{"compound": "HfVSi", "space_group": "#129", "method": "DFT (PBEsol)", "energy of formation [eV/atom]": -0.8}
{"compound": "ordered W₀.₂₅Mo₀.₇₅Se₀.₅Te₁.₅", "space_group": "#156", "system": "Bi incorporated on the Mo sublattice (Bi_Mo) (site 1 of 3), 1 in 9", "method": "rVV10", "lattice constant a [Å]": 3.610, "lattice constant c [Å]": 27.68, "mean distance from the doped site to its 6 nearest neighbours [Å]": 3.002, "change in volume per atom [%]": 3.280}
{"compound": "CuAlI₄", "space_group": "#12", "system": "free-standing 2D crystal, 3 layers", "method": "PBE+D3(BJ)", "ionization energy [eV]": 4.7}
{"compound": "Pd₃Pt₂NiSi₂Ge", "space_group": "#6", "method": "MACE-MPA-0 (machine-learned potential)", "energy of formation [eV/atom]": -0.6}
{"compound": "(100)-oriented CaPd₂Si₂ surface", "space_group": "#139", "system": "4.2 Å film", "method": "DFT (PBEsol)", "work function [eV]": 4.1}
{"compound": "IrO2", "space_group": "P42/mnm", "system": "neutral Ir vacancy, 24-atom cell, Ir-rich", "method": "PET-OMAD-S (machine-learned potential)", "defect formation energy [eV]": 3.1}
{"compound": "Al₂Cu", "space_group": "#63", "system": "neutral Al vacancy (V_Al) (next to 8 Al and 4 Cu), 36-atom cell", "method": "DFT (PBEsol)", "density of states within about 0.4 eV of the Fermi level [states/eV per atom]": 0.341}
{"compound": "WMoO4", "space_group": "Cm", "method": "DFT-LDA", "calculated smallest direct gap [eV]": 1.322}
{"compound": "PtAsF", "space_group": "P3m1", "system": "sheet, 2 layers", "method": "HSE06@PBE", "calculated band gap [eV]": 0.8}
{"compound": "(100)-oriented ordered PtGe₀.₅Si₀.₅ surface", "space_group": "#31", "system": "5.4 Å film", "method": "WC", "work function [eV]": 4.8}
{"compound": "CrHf₂CN₂", "space_group": "#156", "method": "DFT (PBEsol)", "shear modulus (Hill average) [GPa]": 171.2, "Young's modulus (Hill average) [GPa]": 418.7, "elastic constant C11 [GPa]": 509.7, "elastic constant C12 [GPa]": 149.8, "elastic constant C13 [GPa]": 145.8, "elastic constant C33 [GPa]": 384.3}
{"compound": "TiNb7N8", "space_group": "Pmm2", "system": "Ta substituting for Nb (site 5 of 5), 7.14% Ta", "method": "DFT (PBEsol)", "density of states within about 0.4 eV of the Fermi level [states/eV per atom]": 0.273}
{"compound": "(11-20)-oriented CuPt-ordered In₀.₅Ga₀.₅P surface", "system": "8.1 Å film", "method": "DFT (PBE)", "electron affinity [eV]": 3.9}
{"compound": "CdHgSSe", "space_group": "R3m", "system": "(11-20) surface, 4.3 Å film", "method": "PBE+D3", "ionization energy [eV]": 5.5}
{"compound": "iron platinum (FePt)", "system": "(110)-oriented film, about 8 Å thick", "method": "DFT (PBEsol)", "net moment [μB/atom]": 1.7}
{"compound": "CsBi₂", "space_group": "#227", "system": "Ge incorporated on the Bi sublattice (Ge_Bi), 1 in 16", "method": "DFT (PBEsol)", "lattice constant a [Å]": 9.561, "mean distance from the doped site to its 6 nearest neighbours [Å]": 3.251, "change in volume per atom [%]": -1.790}
{"compound": "ordered In₀.₂₅Ga₀.₇₅Sb", "space_group": "#215", "method": "optB88-vdW", "calculated band gap [eV]": 0.0, "measured": "In0.25Ga0.75Sb (alloy, F-43m): band gap 0.5 eV (polycrystal, 300 K, electrical and optical)"}
{"compound": "WMoO5", "space_group": "Amm2", "system": "(010) surface, 7.5 Å film", "method": "DFT (r2SCAN)", "remark": "doubtful: it includes the strain energy of another functional's geometry", "surface energy [J/m2]": 0.9}
{"compound": "2H-SiC", "space_group": "P63mc", "system": "(10-10) surface, 16.0 Å film, hydrogen-capped", "method": "DFT (PBEsol)", "surface energy relative to the bulk and H2 molecules [J/m²]": 0.018}
{"compound": "PtCuAl4", "space_group": "P4/mmm", "system": "neutral Pt interstitial, 24-atom cell, from the pure elements", "method": "r²SCAN+rVV10", "remark": "doubtful: it includes the strain energy of another functional's geometry", "defect formation energy [eV]": -2.4}
{"compound": "Li2TaNbO6", "space_group": "R3", "method": "DFT (PBE)", "energy of mixing from LiNbO3 and LiTaO3 in the R3c structure [meV/atom]": 3.133}
{"compound": "(010)-oriented GeSi₂N₄ surface", "space_group": "#11", "system": "7.4 Å film", "method": "HSE06@PBE", "calculated smallest direct gap [eV]": 2.339}
{"compound": "CsGeBr₂I", "space_group": "#6", "system": "neutral I vacancy (V_I), 30-atom cell, from the pure elements", "method": "PET-OMat-S+D3(BJ) (machine-learned potential)", "defect formation energy [eV]": 2.4}
{"compound": "ordered Ta₀.₅Nb₀.₅Ga₃", "space_group": "#12", "method": "PET-OMAD-S (machine-learned potential)", "bulk modulus [GPa]": 128}